Task: estimate the HSE06-D3(BJ)//r²SCAN+rVV10 result for a neutral Si atom on C's site in clean diamond(001)-2×1 (in-plane supercell area 1.01 nm²) (remark: r2SCAN+rVV10 missed its lab check; a structure isn't fully relaxed; its electronic state is in doubt).
Answer: segregation energy from the ninth atomic layer to the fourth atomic layer (under a dimer row) (negative if favourable) 1.28 eV

Q: What does LAK on r²SCAN geometries give for an H atom (neighbours Zn at 1.61 Å (which has 3 O); nearest O at 2.55 and 2.81 Å; H at 1.59 Å) at two interstitial H from a split H2 (charge 0; as one H on metal and a hydroxyl; the metals nearest to either H are Zn at 1.6 Å, Zn at 2.5 Å, In at 2.6 Å, In at 2.6 Å and In at 2.8 Å) in amorphous In-Ga-Zn-O (In:Ga:Zn = 1:1:2) (remark: such values missed their lab check, which had only other elements; a learned potential made the glass)?
A: The quadrupole coupling C_Q of ²H is 0.053 MHz and the field-gradient asymmetry η is 0.25.

Q: What does PBE0-D3(BJ)/SMD//B3LYP-D4 with no outer waters give for the reaction [Co(H₂O)₆]²⁺ + C₆H₁₈N₄ ⇌ [Co(C₆H₁₈N₄)(H₂O)₂]²⁺ + 4 H₂O in aqueous solution (ligand, in any protonation state: triethylenetetramine) (remark: the same calculation in ωB97M-V/SMD missed its lab check; the method's mean absolute error on like measurements is 10.0 log units)?
A: The log10 of the binding constant at 25 °C is 26.6.

Task: estimate the HSE06 ΔSCF on r²SCAN geometries result for the metal atom (of those within 4 Å) whose 1s level changes most at interstitial H (charge +1) in amorphous In-Zn oxide (In:Zn = 1:1) (remark: not checked against measurements; a learned potential made the glass; without the cell's charged background, about 0.2 eV higher per unit of positive charge; some sites aren't minima in HSE06; some sites include a lasting rearrangement of the glass).
Answer: core-level Zn 2p binding-energy shift (relative to its element's mean in the defect-free film, mean over 14 sites where that is Zn) 0.33 eV, core-level Zn 2p binding-energy shift (relative to its element's mean in the defect-free film, lowest of 14 sites where that is Zn) -0.22 eV and core-level Zn 2p binding-energy shift (relative to its element's mean in the defect-free film, highest of 14 sites where that is Zn) 0.90 eV

Task: estimate the HSE06 on r²SCAN geometries result for Ge-site Mn impurity at the 90-degree Shockley partial dislocation in germanium (Ge) [Fd-3m] (Burgers vector 1/6⟨112⟩, line along ⟨110⟩, glide plane (111), core structure: glide set, with the single-period reconstruction, one defect per 16.1 Å of line) (remark: not checked against measurements; an electronic state is unsure).
Answer: most stable charge state (at the core, Fermi level at mid-gap) -1 e, most stable charge state (in the bulk, Fermi level at mid-gap) -2 e, transition level above the bulk valence band (0/-1, at the core) 0.16 eV, transition level above the bulk valence band (+1/0, in the bulk) 0.00 eV, transition level above the bulk valence band (0/-1, in the bulk) 0.16 eV and transition level above the bulk valence band (-1/-2, in the bulk) 0.33 eV

Q: What does r²SCAN+rVV10 give for Al₀.₇₅Sc₀.₂₅N in the flat-layer P6_3/mmc-type hexagonal structure (planarity imposed), cation sites 6.25% occupied by Zr and 2.08% vacant for charge neutrality (-1% biaxial strain relative to the wurtzite phase's (0001) plane, one Al₃₂Sc₁₂Zr₃N₄₈ SQS cell)?
A: The effective coordination number of Al is 3.4, the mean bond length of Al is 1.838 Å, the effective coordination number of Sc is 4.2, the mean bond length of Sc is 2.037 Å, the effective coordination number of Zr is 4.4 and the mean bond length of Zr is 2.041 Å.

Q: What does transition-state theory on PBEsol with r²SCAN+rVV10's prefactor give for a lone Co ad-atom on Pt(100) (remark: the same calculation in r2SCAN+rVV10 missed its lab check on barriers)?
A: The rate per path of hopping in the easiest direction (25 °C) is 8.4e-08 s⁻¹, the rate per path of hopping in the easiest direction (100 °C) is 0.00078 s⁻¹, the rate per path of hopping in the easiest direction (250 °C) is 26 s⁻¹ and the rate per path of hopping in the easiest direction (400 °C) is 8400 s⁻¹.

Q: What does r²SCAN ΔSCF on r²SCAN+rVV10 geometries give for a Si atom (in C6H16NSi; bonded to 2 H and N, and to O of the surface) of reacted SiH3(NiPr2) (split into C6H16NSi (on Hf and O) and H (on Hf)) on HfO₂(001) (monoclinic, clean surface) (adsorption density 0.95 nm⁻²) (remark: not checked against measurements; the surface is metastable, as it has a lower form; other products may be lower)?
A: The core-level Si 2p3/2 binding-energy shift (relative to Si bonded to 3 H and N in gaseous SiH3(NiPr2)) is 0.76 eV, the initial-state part of the Si 2p3/2 shift (relative to Si bonded to 3 H and N in gaseous SiH3(NiPr2)) is 2.06 eV and the final-state (screening) part of the Si 2p3/2 shift (relative to Si bonded to 3 H and N in gaseous SiH3(NiPr2)) is -1.30 eV.

Q: What does G0W0@ωB97X-D3(BJ)//ωB97X-D3(BJ) give for gaseous Al(C5Me5) (name: (pentamethylcyclopentadienyl)aluminium) (remark: not checked against measurements)?
A: The binding energy of occupied level 8 (counted from the highest, with levels of like energy grouped) is 14.7 eV, the binding energy of occupied level 9 (counted from the highest, with levels of like energy grouped) is 14.8 eV, the binding energy of occupied level 10 (counted from the highest, with levels of like energy grouped) is 15.4 eV, the binding energy of occupied level 11 (counted from the highest, with levels of like energy grouped) is 15.5 eV, the binding energy of occupied level 12 (counted from the highest, with levels of like energy grouped) is 17.0 eV and the binding energy of occupied level 13 (counted from the highest, with levels of like energy grouped) is 20.1 eV.

Task: estimate the rev-vdW-DF2 result for Al in place of Si at the Pnma NiSi(010)–2L graphene coincidence interface (one solute atom in 1.13 nm², cells matched 4:21 at the surfaces, in-plane twist 12.6°, graphene strains 2.4% and 1%) (remark: not checked against measurements; an idealized interface, with no sites tried inside the graphene).
Answer: segregation energy from a substitutional site in bulk NiSi (negative if bound) (most stable site) -0.32 eV

Task: estimate the r²SCAN+rVV10 on rev-vdW-DF2 geometries result for an ordered monolayer of the phosphonic acid C11H25O3P (R-PO(OH)2 → RPO3H* + H*, R = undecyl, H* on a surface anion) on bare rutile TiO2(110) (2.61 molecules per nm², 1 per cell) (remark: not checked against measurements; sensitive to the slab's thickness).
Answer: reaction energy per molecule (from the uncoated surface and the gas, negative if favourable) -3.68 eV

Task: estimate the LAK on r²SCAN geometries result for an O atom (bonded to 2 Ga and 1 Zn; 3.76 Å from the defect) at interstitial H (charge -1; as a hydroxyl; nearest metals Zn at 2.4 Å, In at 2.6 Å, Ga at 2.6 Å, Ga at 2.6 Å and Zn at 2.7 Å) in amorphous In-Ga-Zn-O (In:Ga:Zn = 1:3:6) (remark: such values missed their lab check; a learned potential made the glass; metals trap two of the electrons, and in HSE06 such forms are almost never as stable as charge +1).
Answer: quadrupole coupling C_Q of ¹⁷O 3.87 MHz

Q: What does PBEsol give for Cu-for-Si substitution at the CSL interface of tetragonal MoSi₂(110) and TiN(111) (N-terminated) (Γ = 1/0.71 atoms/nm², 4:9 interface supercell, twisted by 0.1°, TiN lattice strained 0.9% and 0.6%) (remark: the same calculation in r2SCAN missed its lab check; an idealized interface, with no sites tried inside the TiN; the fracture surfaces are metastable)?
A: The Rice-Wang change in the work of separation per solute atom (negative if embrittling) (solute on the TiN fracture surface) is -0.92 eV.

Q: What does harmonic transition-state theory on RPBE//rev-vdW-DF2 give for adsorbed SiH₂I₂ → adsorbed SiH₂I + adsorbed I on Co/Si-terminated CoSi(100) bearing 0.6 iPr-dad ligands per nm² (1.56 nm² cell, iPr-dad: 1,4-diisopropyl-1,4-diazabutadiene)?
A: The log10 of the backward rate constant in s⁻¹ (300 °C, per site at unit coverages) is 6.2 and the log10 of the reaction probability per collision from the gas (300 °C, if the layer doesn't block it) is 0.0.

Task: estimate the rev-vdW-DF2 result for an ordered monolayer of the sulfonic acid C6H6O3S (R-SO3H → RSO3* + H*, R = phenyl, H* on a surface anion) on unpassivated (110) face of rutile-structured SnO₂ (areal density 4.66 nm⁻², 2-molecule supercell) (remark: this kind of calculation missed its lab check; sensitive to the slab's thickness; such changes were mostly too negative; not every molecule is bonded to the surface).
Answer: change in work function on coating (the step in the vacuum level, with no band bending) -2.01 eV

Task: estimate the HSE06 result for substitutional W on the Hf site in HZO (HfZrO₄) [Pc] (polar orthorhombic phase, Hf and Zr in alternate (001) planes, charge 0, spin 1, about C1 symmetry, nucleus: Hf with 7 O at 2.03 to 2.26 Å, 3.5 Å from the atom with the most spin) (remark: hardly checked against measurements for such a metal; the isotropic part lacks core polarization).
Answer: principal ¹⁷⁷Hf hyperfine value (smallest in size) 6.31 MHz, principal ¹⁷⁷Hf hyperfine value (middle in size) 6.71 MHz and principal ¹⁷⁷Hf hyperfine value (largest in size) 7.47 MHz